Calculated properties

A15 AuTi₃, substitutional W impurity at the Au site, 25% W doping; WC; electronic density of states near the Fermi level (within about 0.4 eV) 1.276 states/eV per atom
Fe₃LaGe₂ (P6₃/mmc), substitutional As impurity at the Ge site, substituted fraction x = 1/12; DFT-PBEsol; lattice parameter a 3.997 Å; unit-cell parameter c 13.92 Å; ⟨d⟩ from the doped site to its 4 NNs 2.351 Å; relative change in volume per atom -0.326 %
ZnRuMnV (F4̄3m); DFT-PBEsol (remark: doubtful; without LO-TO splitting); top zone-centre optical mode 257 cm⁻¹
ZrPtSe4 (C2/m), sheet, 1 layer; EV93; computed Eg (direct) 0.777 eV
TiTaO4 (P2/c); DFT-PBEsol; electronic density of states near the Fermi level (within about 0.4 eV) 0.449 states/eV per atom; spin polarisation near the Fermi level 56.50 %; maximum site-projected spin moment 0.618 μB
VPd5Au2 (I4/mmm), neutral Pd-on-V antisite, 32-atom cell, from the pure elements; DFT-HSE06 (remark: doubtful: it includes the strain energy of another functional's geometry); defect formation energy 0.8 eV
Cu₃SbTe₄ (I4̄2m), neutral Cu-on-Sb antisite defect, 40-atom simulation cell; optB88-vdW; electronic density of states near the Fermi level (within about 0.4 eV) 0.487 states/eV per atom
YInN2 (Pmmm); DFT-PBEsol; elastic Debye temperature θD 516.9 K